Computed values

compound  symmetry  theory  result  measured
Pt8Ag  P-31m  DFT (r2SCAN)  mass density 19.94 g cm⁻³; ΔE vs. competing phases 36 meV/atom; cohesive energy 5.35 eV/atom; DOS at EF 1.44 per eV per atom  -
tetragonal ScFe₂Si₂  I4/mmm  DFT (r2SCAN)  mass density 4.92 g cm⁻³; ΔE vs. competing phases 30 meV/atom; cohesive energy 5.08 eV/atom; DOS at EF 0.35 per eV per atom  -
hexagonal Pt₃Sn  P6₃/mmc  DFT (r2SCAN)  mass density 17.89 g cm⁻³; ΔE vs. competing phases 38 meV/atom; cohesive energy 5.43 eV/atom; DOS at EF 0.28 per eV per atom  -
2H-SiC  -  DFT (r2SCAN)  mass density 3.22 g cm⁻³; ΔE vs. competing phases -295 meV/atom; cohesive energy 6.44 eV/atom  density 3.2 g/cm³ (2H wurtzite, single crystal, X-ray density, X-ray diffraction); SiC (phase not stated): cohesive energy 295 kcal/mol (four-coordinate structure)
orthorhombic AcCoO₃  Imma  r2SCAN+U  mass density 9.19 g cm⁻³; ΔE vs. competing phases -64 meV/atom; DOS at EF 0.11 per eV per atom  -
tetragonal HgBe₂Te₃  I4̄m2  r2SCAN+rVV10  mass density 6.38 g cm⁻³; ΔE vs. competing phases 48 meV/atom  -
CoGe4As2  P-3m1  DFT (r2SCAN)  mass density 6.61 g cm⁻³; ΔE vs. competing phases 239 meV/atom; cohesive energy 3.58 eV/atom; DOS at EF 0.55 per eV per atom  -
monoclinic Cu₃Co₂IrO₆  C2/m  DFT (r2SCAN)  mass density 7.80 g cm⁻³; cohesive energy 4.69 eV/atom  -
orthorhombic Ba₂Gd₂Co₆B₆Br  Amm2  DFT (r2SCAN)  mass density 7.00 g cm⁻³; ΔE vs. competing phases 38 meV/atom; cohesive energy 5.19 eV/atom; DOS at EF 0.43 per eV per atom  -
tetragonal Y₁₀Rh₃Pd₂₇  I4/m  DFT (r2SCAN)  mass density 9.89 g cm⁻³; ΔE vs. competing phases 37 meV/atom; cohesive energy 5.02 eV/atom; DOS at EF 0.61 per eV per atom  -
hexagonal LiTi₂CO₂  P6₃/mmc  DFT (r2SCAN)  mass density 4.22 g cm⁻³; ΔE vs. competing phases 18 meV/atom; cohesive energy 6.29 eV/atom; DOS at EF 0.20 per eV per atom  -
trigonal Mg₃Sb₂  -  r2SCAN+rVV10  mass density 4.05 g cm⁻³; cohesive energy 2.69 eV/atom  density 4.088 g/cm³ (298 K)
MgMo2O7  P21/c  DFT (r2SCAN)  mass density 3.44 g cm⁻³; ΔE vs. competing phases 6 meV/atom; cohesive energy 5.60 eV/atom  -
tetragonal FeRuGe₃  P4̄c2  DFT (r2SCAN)  mass density 8.57 g cm⁻³; ΔE vs. competing phases 119 meV/atom; cohesive energy 4.58 eV/atom  -
orthorhombic Sm(HSeO₃)(SeO₃)·2H₂O  P2₁2₁2₁  r2SCAN+rVV10  mass density 3.88 g cm⁻³; ΔE vs. competing phases 6 meV/atom  -
monoclinic Rb₂Hg₂PdI₈  C2/m  r2SCAN+rVV10  mass density 5.59 g cm⁻³; ΔE vs. competing phases 5 meV/atom; cohesive energy 2.23 eV/atom  -
trigonal YCuSe₂  P3m1  DFT (r2SCAN)  mass density 5.58 g cm⁻³; cohesive energy 4.70 eV/atom  YCuSe2 (trigonal, P-3): density 5.57 g/cm³ (X-ray)
AgCu2PS4  Pmn21  DFT (r2SCAN)  mass density 4.43 g cm⁻³; ΔE vs. competing phases -2 meV/atom; cohesive energy 3.57 eV/atom  -
Ni11Ru11Al20Te2  P-4m2  DFT (r2SCAN)  mass density 7.45 g cm⁻³; ΔE vs. competing phases 137 meV/atom; cohesive energy 5.07 eV/atom; DOS at EF 0.30 per eV per atom  -
LiGaSe2  Pmc21  r2SCAN+rVV10  mass density 4.25 g cm⁻³; ΔE vs. competing phases 13 meV/atom; cohesive energy 3.54 eV/atom  LiGaSe2 (Pna21): density 4.24 g/cm³ (single crystal, calculated from X-ray cell)
monoclinic CsW₃S₇  C2  r2SCAN+rVV10  mass density 5.76 g cm⁻³; ΔE vs. competing phases 65 meV/atom; cohesive energy 5.27 eV/atom  -
rhombohedral ScV₇O₁₉  R3̄  DFT (r2SCAN)  mass density 2.01 g cm⁻³; ΔE vs. competing phases 51 meV/atom; cohesive energy 5.93 eV/atom  -
Zn2Ge2Te5  P-3m1  r2SCAN+rVV10  mass density 5.90 g cm⁻³; cohesive energy 2.80 eV/atom; DOS at EF 0.469 per eV per atom  -
monoclinic InHf₂₉N₄₀  C2/m  DFT (r2SCAN)  mass density 10.55 g cm⁻³; ΔE vs. competing phases 33 meV/atom; cohesive energy 7.19 eV/atom; DOS at EF 0.17 per eV per atom  -